crystal  theory  remark  result
In0.3125Ga0.6875As0.0625Sb0.9375/Al0.875Ga0.125As0.1875Sb0.8125 heterojunction on GaSb(001)  HSE06 + spin-orbit coupling  -  CBO (Al0.875Ga0.125As0.1875Sb0.8125 − In0.3125Ga0.6875As0.0625Sb0.9375) 0.546 eV; VBO (In0.3125Ga0.6875As0.0625Sb0.9375 − Al0.875Ga0.125As0.1875Sb0.8125) 0.554 eV; computed band gap of In0.3125Ga0.6875As0.0625Sb0.9375 0.311 eV; computed band gap of Al0.875Ga0.125As0.1875Sb0.8125 1.41 eV
GaAs/AlP heterojunction on Al0.5Ga0.5As(001)  HSE06 + spin-orbit coupling  -  CBO (AlP − GaAs) -0.329 eV; VBO (GaAs − AlP) 0.914 eV; computed band gap of GaAs 1.29 eV; computed band gap of AlP 1.87 eV
Ga0.625In0.375N/Ga0.4375Al0.5625N heterojunction on ZnO(0001)  HSE06 + spin-orbit coupling  -  CBO (Ga0.4375Al0.5625N − Ga0.625In0.375N) 1.51 eV; computed band gap of Ga0.625In0.375N 1.87 eV; computed band gap of Ga0.4375Al0.5625N 3.95 eV
Ga0.8125In0.1875Sb/In0.0625Al0.5Ga0.4375Sb heterojunction on GaSb(001)  HSE06 + spin-orbit coupling  -  CBO (In0.0625Al0.5Ga0.4375Sb − Ga0.8125In0.1875Sb) 0.478 eV; VBO (Ga0.8125In0.1875Sb − In0.0625Al0.5Ga0.4375Sb) 0.256 eV; computed band gap of Ga0.8125In0.1875Sb 0.425 eV; computed band gap of In0.0625Al0.5Ga0.4375Sb 1.16 eV
Pb0.5Ba0.5TiO3/KSb0.5Ta0.5O3 heterojunction on Pb0.5Ba0.5TiO3(001)  a dielectric-dependent hybrid + spin-orbit coupling  this method failed a lab check: barrier for electrons  CBO (KSb0.5Ta0.5O3 − Pb0.5Ba0.5TiO3) 1.18 eV
In0.375Ga0.625As0.875Sb0.125/Al0.5625Ga0.4375As0.375Sb0.625 on InP(001)  HSE06 + spin-orbit coupling  -  CBO (Al0.5625Ga0.4375As0.375Sb0.625 − In0.375Ga0.625As0.875Sb0.125) 0.983 eV; VBO (In0.375Ga0.625As0.875Sb0.125 − Al0.5625Ga0.4375As0.375Sb0.625) -0.115 eV; computed band gap of In0.375Ga0.625As0.875Sb0.125 0.502 eV; computed band gap of Al0.5625Ga0.4375As0.375Sb0.625 1.37 eV
Ga0.125In0.875As/Al0.75In0.25As heterojunction on In0.625Al0.375As(001)  HSE06 + spin-orbit coupling  -  CBO (Al0.75In0.25As − Ga0.125In0.875As) 0.969 eV; VBO (Ga0.125In0.875As − Al0.75In0.25As) 0.352 eV; computed band gap of Ga0.125In0.875As 0.362 eV; computed band gap of Al0.75In0.25As 1.68 eV
In0.125Ga0.875N/In0.1875Al0.4375Ga0.375N on GaN(0001)  HSE06 + spin-orbit coupling  -  CBO (In0.1875Al0.4375Ga0.375N − In0.125Ga0.875N) 0.321 eV; computed band gap of In0.125Ga0.875N 2.75 eV; computed band gap of In0.1875Al0.4375Ga0.375N 3.27 eV
Ga0.875In0.125As/In0.5625Al0.125Ga0.3125P heterojunction on Ga0.875In0.125As(001)  HSE06 + spin-orbit coupling  -  CBO (In0.5625Al0.125Ga0.3125P − Ga0.875In0.125As) 0.367 eV; VBO (Ga0.875In0.125As − In0.5625Al0.125Ga0.3125P) 0.535 eV; computed band gap of Ga0.875In0.125As 1.05 eV; computed band gap of In0.5625Al0.125Ga0.3125P 1.95 eV
NaSbO3/PbGe0.75Zr0.25O3 heterojunction on LSAT(001)  a dielectric-dependent hybrid + spin-orbit coupling  this method failed a lab check: barrier for electrons  CBO (PbGe0.75Zr0.25O3 − NaSbO3) 1.32 eV
Cd0.375Zn0.625Se/MgTe0.0625S0.9375 heterojunction on Zn0.75Cd0.25Se(001)  HSE06 + spin-orbit coupling  -  CBO (MgTe0.0625S0.9375 − Cd0.375Zn0.625Se) 0.923 eV; VBO (Cd0.375Zn0.625Se − MgTe0.0625S0.9375) 0.838 eV; computed band gap of Cd0.375Zn0.625Se 1.84 eV; computed band gap of MgTe0.0625S0.9375 3.61 eV
β-Al0.5In0.25Ga1.25O3/β-Al1.5In0.25Ga0.25O3 heterojunction on β-Al0.5Ga1.5O3(001)  a dielectric-dependent hybrid + spin-orbit coupling  -  CBO (β-Al1.5In0.25Ga0.25O3 − β-Al0.5In0.25Ga1.25O3) 0.716 eV; computed band gap of β-Al0.5In0.25Ga1.25O3 5.24 eV; computed band gap of β-Al1.5In0.25Ga0.25O3 6.31 eV
In0.1875Ga0.8125As0.5625P0.4375/Al0.875In0.125P heterojunction on GaAs(001)  HSE06 + spin-orbit coupling  -  CBO (Al0.875In0.125P − In0.1875Ga0.8125As0.5625P0.4375) -0.245 eV; VBO (In0.1875Ga0.8125As0.5625P0.4375 − Al0.875In0.125P) 0.672 eV; computed band gap of In0.1875Ga0.8125As0.5625P0.4375 1.52 eV; computed band gap of Al0.875In0.125P 1.95 eV
InP/Al0.4375Ga0.5625As0.0625Sb0.9375 on InP(001)  HSE06 + spin-orbit coupling  -  CBO (Al0.4375Ga0.5625As0.0625Sb0.9375 − InP) 0.624 eV; VBO (InP − Al0.4375Ga0.5625As0.0625Sb0.9375) -1.08 eV; computed band gap of InP 1.38 eV; computed band gap of Al0.4375Ga0.5625As0.0625Sb0.9375 0.933 eV
GaAs0.5Sb0.5/In0.1875Al0.8125As on InP(001)  HSE06 + spin-orbit coupling  -  CBO (In0.1875Al0.8125As − GaAs0.5Sb0.5) 0.255 eV; VBO (GaAs0.5Sb0.5 − In0.1875Al0.8125As) 0.757 eV; computed band gap of GaAs0.5Sb0.5 0.741 eV; computed band gap of In0.1875Al0.8125As 1.75 eV
GaSb0.6875As0.3125/Al0.6875In0.3125As heterojunction on In0.25Ga0.75As(001)  HSE06 + spin-orbit coupling  -  CBO (Al0.6875In0.3125As − GaSb0.6875As0.3125) 0.115 eV; VBO (GaSb0.6875As0.3125 − Al0.6875In0.3125As) 1.06 eV; computed band gap of GaSb0.6875As0.3125 0.727 eV; computed band gap of Al0.6875In0.3125As 1.90 eV